Simulation summary

## W2B3 (P63/mmc)
r2SCAN meta-GGA results
shear modulus G: 165 GPa
Young's modulus: 420 GPa